Simulation summary

hexagonal SmMgCu (P-62m)
functional: the free ion's multiplets
free f ion's effective moment at 300 K: 1.6 μB

monoclinic Yb2Si2O7 (C2/m)
functional: the free ion's multiplets
free f ion's effective moment at 300 K: 4.5 μB

tetragonal Eu2ZnO2Cl4 (P-4m2)
functional: the free ion's multiplets
free f ion's effective moment at 300 K: 3.1 μB

Eu3Mg (Immm)
functional: the free ion's multiplets
free f ion's effective moment at 300 K: 7.9 μB

tetragonal EuFe2P2 (I4/mmm)
functional: the free ion's multiplets
free f ion's effective moment at 300 K: 7.9 μB

cubic DyRh4In3 (Im-3m)
functional: the free ion's multiplets
free f ion's effective moment at 300 K: 10.6 μB

UIr2Be2 (I4/mmm)
functional: the free ion's multiplets
free f ion's effective moment at 300 K: 3.7 μB

trigonal RbEuHf2O6 (P-31m)
functional: the free ion's multiplets
free f ion's effective moment at 300 K: 3.1 μB

trigonal Li2CeAs2 (P-3m1)
functional: the free ion's multiplets
free f ion's effective moment at 300 K: 2.6 μB

monoclinic EuSbO4 (P21/c)
functional: the free ion's multiplets
free f ion's effective moment at 300 K: 3.1 μB

Eu2MoO6 (I-42m)
functional: the free ion's multiplets
free f ion's effective moment at 300 K: 3.1 μB

rhombohedral Tm2S3 (R-3)
functional: the free ion's multiplets
free f ion's effective moment at 300 K: 7.6 μB